First-principles data

SiTe, 2D slab | r2SCAN+D3(BJ)-ATM | ionization potential (IP) 4.6 eV
Li$_{2}$O(311) (Fm-3m), 13.8 Å thick layer | DFT-LDA | ionization potential (IP) 4.5 eV
K3CrH6 (Fm-3m), (110) surface, 5.9 Å film | DFT (PBEsol) | ionization potential (IP) 3.2 eV
CsAu2P (Cmcm), (010) surface, 14.4 Å film | GAM | ionization potential (IP) 3.1 eV
Ag$_{4}$SiO$_{4}$(001) (P4$_{2}$/n), 7.0 Å thick layer | vdW-DF3-opt2 | ionization potential (IP) 6.5 eV
ZrSe$_{2}$I$_{2}$, 2D slab | DFT (PBEsol) | ionization potential (IP) 5.8 eV
BeZn$_{3}$Se$_{4}$(100) (I-42m), 5.5 Å thick layer | HSE06 hybrid DFT | ionization potential (IP) 6.3 eV
SnGe$_{5}$(110) (Cmc2$_{1}$), slab thickness 12.3 Å, H-passivated | HISS | ionization potential (IP) 4.9 eV
LuCuO$_{3}$(100) (Pnma), 6.1 Å thick layer | r2SCAN meta-GGA | ionization potential (IP) 6.3 eV
HgZn$_{2}$S$_{3}$(11-20) (P3m1), 5.8 Å thick layer | HISS | ionization potential (IP) 6.8 eV
UN$_{2}$(111) (Fm-3m), 12.1 Å thick layer | rSCAN | ionization potential (IP) 5.7 eV
Mg$_{2}$Pb$_{2}$SnS$_{5}$(11-20) (R-3m), 3.9 Å thick layer | r2SCAN meta-GGA | ionization potential (IP) 5.4 eV
InGaS$_{2}$Se(010) (Cm), 7.6 Å thick layer | DFT-LDA | ionization potential (IP) 6.2 eV
TiMnO$_{4}$(100) (I-4m2), 3.7 Å thick layer | vdW-DF-C09 | ionization potential (IP) 6.2 eV
MgZnS2 (Pnma), (010) surface, 7.3 Å film | r2SCAN+D3(BJ)-ATM (remark: doubtful: the cells may differ in a second way, such as a distortion that only some of them made, so their differences needn't come from the stated change) | ionization potential (IP) 6.5 eV
LiCaAs(001) (Pnma), 3.9 Å thick layer | DFT-LDA | ionization potential (IP) 3.1 eV
AgZnPS4 (I-4), (100) surface, 11.3 Å film | r2SCAN meta-GGA | ionization potential (IP) 6.3 eV
BaLaNO(100) (Pca2$_{1}$), 3.7 Å thick layer | r2SCAN+D3(BJ) | ionization potential (IP) 2.1 eV
tetragonal AgTaO$_{3}$(101), 8.0 Å thick layer | HSE06 hybrid DFT | ionization potential (IP) 7.2 eV
In$_{3}$GaAl$_{2}$N$_{6}$(100) (C2), 9.9 Å thick layer | r2SCAN meta-GGA | ionization potential (IP) 5.3 eV
BaCoO$_{3}$(010) (Cmcm), 9.6 Å thick layer | HSE06 hybrid DFT | ionization potential (IP) 5.2 eV
In$_{3}$GaTe$_{3}$Se, 2D slab | DFT (PBEsol) (remark: doubtful) | ionization potential (IP) 5.3 eV
Ba$_{3}$Lu$_{2}$O$_{6}$(101) (I4/mmm), 12.6 Å thick layer | EV93 | ionization potential (IP) 3.6 eV
CsRbHCl(11-20) (R3m), 9.1 Å thick layer | DFT-LDA | ionization potential (IP) 3.8 eV
CsOsNO$_{3}$(010) (Pnma), 10.9 Å thick layer | r2SCAN+D3(BJ)-ATM | ionization potential (IP) 7.1 eV
AgOF, (010) film, about 10 Å thick (on the ordered crystal's own axes), with Au for the outermost Ag | DFT (PBEsol) | ionization potential (IP) 6.0 eV
In2Ga2BAs5 (R3m), (11-20) surface, 8.0 Å film | r2SCAN meta-GGA | ionization potential (IP) 5.1 eV
CaYIr, film, in (110) orientation,, thickness: approx. 7 Å | r2SCAN meta-GGA | ionization potential (IP) 3.1 eV
Pb$_{4}$SnSe$_{4}$Te(010) (Cm), 6.5 Å thick layer | HSE06 hybrid DFT | ionization potential (IP) 4.8 eV
Sn$_{2}$SSe$_{3}$ (Pmn2$_{1}$), 2D slab, 1-layer-thick film | DFT-LDA (remark: doubtful) | ionization potential (IP) 6.1 eV
InGaSe$_{3}$ (Cmc2$_{1}$), 2D slab, 1-layer-thick film | HSE06+D3(BJ) | ionization potential (IP) 6.7 eV
FrCdP(100) (P4/nmm), 6.7 Å thick layer | mBEEF | ionization potential (IP) 3.4 eV